Within r2SCAN+D3(BJ), CaO (uniaxial strain ∥ [110]: +1.6%) is found to have a static k value of 13.9. When unstrained CaO (NaCl type, Fm-3m) is measured, the static permittivity is 12.
Within GGA-PBEsol, chalcopyrite AgTlSe2 ((100) biaxial strain, ε = -0.75%) is found to have a softest optical mode frequency at q = 0 (negative if unstable) of 25.76 cm-1.